Simulation summary

Q: What does r2SCAN + spin-orbit coupling give for LiSr2PaS5 (Cmc21)?
A: The valence-band spin splitting Δ_v is 0.00 meV, the valence-band linear Rashba/Dresselhaus spin-splitting coefficient is 0.06 eV Å and the energy separation of the spin-split conduction bands is 3 meV.